Simulation summary

formula  space group  case  theory  ε_∞ (AMSET input)
In3AsTe3  R3m  temperature: 300, bands: hse06, carriers: holes, doping: 19  perturbation theory (r²SCAN)  9.8